Calculated properties

Crystal  Space group  Functional  V/N [Å3/atom]
LiFeF6  R-3  GGA-PBE  13
Ba2Fe2O5  P4/mmm  r²SCAN+U  14